Simulation summary

In2AuCuTe4 (I-4, #82) | TPSSh (remark: doubtful: it includes the strain energy of another functional's geometry) | mixing energy relative to AuInTe2 and CuInTe2 in the I-42d structure 2.048 meV/atom